Simulation summary

## a single Ag adatom at a B step (with a triangular microfacet) of Zr(0001)
transition-state theory on RPBE with PBEsol's prefactor results
remark: the same calculation in r2SCAN+rVV10 missed its lab check on barriers; the program warned about an electronic state; the slab's magnetism may be an artefact
per-path rate constant for hopping along the foot of the step at 25 °C: 2.1e+07 s⁻¹
per-path rate constant for hopping along the foot of the step at 100 °C: 1.9e+08 s⁻¹
per-path rate constant for hopping along the foot of the step at 250 °C: 2.3e+09 s⁻¹
per-path rate constant for hopping along the foot of the step at 400 °C: 9.3e+09 s⁻¹

## surface-hydroxylated m-ZrO2(-111) (4.5 OH_br/nm²), C atom (in C11H19O2; bonded to 4 C; one of 2 alike) of reacted 2,2,6,6-tetramethyl-3,5-heptanedione (enol) (split into C11H19O2 (on Zr) and H (on O)), 0.56 nm⁻² coverage
PBEsol ΔSCF on r2SCAN+rVV10 geometries results
remark: its lab check passed, but had no case like this; other products may be lower
C 1s binding energy (referenced to the vacuum level of the adsorbate-free surface, calibrated to one measured line): 290.24 eV

## amorphous In-Ga-Zn oxide (In:Ga:Zn = 2:1:3), In atom (bonded to 5 O; 2.86 Å from the defect) at interstitial H (charge -1; as H on metal; nearest metals Ga at 1.6 Å, In at 2.1 Å, In at 2.9 Å, Zn at 3.4 Å and Ga at 3.7 Å)
r2SCAN meta-GGA results
remark: not checked against measurements; a learned potential made the glass; usually not the lowest form at this charge; includes a lasting rearrangement of the glass; without the cell's charged background, about 0.2 eV higher per unit of positive charge; with the core hole its sign may differ
In 1s binding energy shift in the initial-state approximation, relative to the In mean in the pristine film: 0.30 eV
change in the atom's initial-state In 1s binding energy on introducing the defect: -0.26 eV

## tetragonal (P42/nmc) ZrO2 with Sc on 6.25% of the cation sites and H on 3.12% of the anion sites, stress-free, one quasi-random Zr30Sc2O62H2 cell
HSE06 hybrid DFT results
remark: the same calculation in r2SCAN+rVV10 missed its lab check
direction-averaged clamped-strain static permittivity: 47.9
ε_min^S (static, smallest principal value): 18.9
intermediate principal value of the clamped static dielectric tensor: 60.3
largest eigenvalue of the static dielectric tensor at fixed strain: 64.5

## monoclinic Ga2O3, Mn dopant on a Ga site (Mn(Ga)), charge -1, spin 5/2, on the Ga site with 6 O at a mean 2.00 Å, about Cs symmetry, nucleus: Ga with 4 O at 1.80 to 1.87 Å, 3.27 Å from the atom with the most spin, mean of 2 alike
r2SCAN on HSE06 geometries results
remark: the isotropic part lacks core polarization; in a test radical the isotropic part was over 25% off the all-electron value
⁶⁹Ga isotropic hyperfine coupling: 8.17 MHz
anisotropic part (A∥ − a_iso)/2 of the ⁶⁹Ga hyperfine interaction: 0.44 MHz

## IrSi in Pnma, free-standing 1.88 nm thick (001) film, 24 atomic layers, both faces Si-terminated and cut 0.89 Å above the next Ir layer, 300 K, current along [100]
PBEsol on rescaled r2SCAN geometries results
remark: not checked against measurements
G_ball/W (ΔEF = -0.2 eV): 4.30 G₀/nm
G_ball/W (ΔEF = -0.1 eV): 4.61 G₀/nm
G_ball/W (ΔEF = +0.1 eV): 3.29 G₀/nm
G_ball/W (ΔEF = +0.2 eV): 3.34 G₀/nm

## H-saturated Si(100)-2×1 (two H per dimer, one on each Si), band of the rock of CH2 bonded to two C (mixed with the rock of CH3 bonded to C; one mode per cell) at the reacting site after the step Si-H* + Ru(EtCp)(dmpd) → Si-Ru(EtCp)* + Hdmpd (dmpd = 2,4-dimethylpentadienyl), A_cell = 1.2 nm²
rev-vdW-DF2 results
remark: not checked against measurements; the product may have lower forms
IR intensity per cell from the dynamic dipole normal to the surface: 0.6 km/mol

## an O vacancy with added N near the interface of amorphous HfO2 on amorphous InGa3Zn2O8, 2.0 Å into the amorphous HfO2 from interface 1
r2SCAN meta-GGA results
remark: one site in one model; includes a wider rearrangement of the stack; a lower state of another sort isn't counted; a lower structure may be missing; the defect moves or rebonds away from this site; not checked against measurements
passivation reaction energy referenced to N2 molecules, with the Fermi level at mid-gap of amorphous InGa3Zn2O8 (negative = exothermic): 0.42 eV
reaction energy of passivation by NH3 with release of 3/2 H2, Fermi level at midgap of amorphous InGa3Zn2O8 (negative = exothermic): 1.41 eV

## amorphous gallium-zinc oxide (5:1 Ga:Zn), O atom (bonded to 2 Ga and 1 Zn; 3.76 Å from the defect) at an O vacancy (charge 0; the missing O was bonded to 3 Ga; nearest metals Ga at 1.5 Å, Ga at 1.6 Å, Ga at 2.8 Å, Ga at 3.1 Å and Ga at 3.7 Å)
r2SCAN meta-GGA results
remark: such values missed their lab check; a learned potential made the glass
electric quadrupole coupling constant C_Q of the O-17 nucleus: 4.66 MHz
η (EFG): 0.36

## initially bare bixbyite Y2O3(111), after adsorbing 1.5 HBr per nm², removal of one surface atom as H2O(g), 1.94 nm² cell
RPBE//r2SCAN+rVV10 results
remark: not checked against measurements; an upper bound
ΔE_removal at the most favorable site found, with any ligands drawn from the surface: 2.69 eV

## interstitial F in a non-crystalline In-Ga-Zn mixed oxide (In:Ga:Zn = 1:1:4 by moles of metal), site-averaged value
HISS + transition-state theory with r2SCAN prefactors results
remark: a learned potential made the glass; not checked against measurements; a lower hop is often missed; one hop doesn't show how mobile it is
log10 of the F jump frequency per second via the lowest-barrier path, q = -1, at 100 °C: 1.3
log10 of the F jump frequency per second via the lowest-barrier path, q = -1, at 250 °C: 4.5
log10 of the F jump frequency per second via the lowest-barrier path, q = -1, at 400 °C: 6.3

## dissociation of adsorbed HCOOH into adsorbed COOH and H on Ir(111) at an EtCp precoverage of 1.9 nm⁻², lateral cell area: 1.61 nm²
rev-vdW-DF2 results
remark: this method missed its lab check on clean surfaces' barriers; any barrier to entering the layer is left out
ETS relative to the gas-phase reactant: -0.06 eV